Computed values

* cubic In₂O₃, nitrogen-magnesium pair (N_O–Mg_In), charge +2, spin 1, on the In site with 6 O at a mean 2.19 Å, about C1 symmetry, nucleus: In with 5 O at 2.10 to 2.17 Å, 3.47 Å from the atom with the most spin: hybrid DFT (HSE06) (remark: the isotropic part lacks core polarization) isotropic hyperfine coupling constant a_iso for ¹¹⁵In 3.95 MHz, axial component of the ¹¹⁵In hyperfine tensor, (A∥ − a_iso)/2 1.95 MHz
* InGaZnO4 in P2/m, Zn on Ga's site next to a vacancy of O, Ga and Zn ordered in rows, charge 0, spin 1/2, on the O site with 2 Ga and 2 Zn at a mean 1.99 Å, about Cs symmetry, nucleus: In with 6 O at 2.16 to 2.21 Å, 4.86 Å from the atom with the most spin, mean of 2 alike: r2SCAN on HSE06 geometries (remark: this charge is never the stable one; the isotropic part lacks core polarization) isotropic hyperfine coupling constant a_iso for ¹¹⁵In 65.3 MHz, axial component of the ¹¹⁵In hyperfine tensor, (A∥ − a_iso)/2 0.81 MHz